| compound | symmetry | functional | density of states N(E) averaged over approximately E<sub>F</sub> ± 0.4 eV [states/eV per atom] |
|---|---|---|---|
| AuPd<sub>3</sub>Ca<sub>2</sub>Si<sub>4</sub> | P-4m2 | DFT-r2SCAN | 0.442 |